Computed values

DFT (PBE) run on ordered Si2.5Sn0.25Ge0.25C2 (P1, #1) finished: mean nearest-neighbour (NN) distance of tin for a coordination number of 3 = 2.177 Å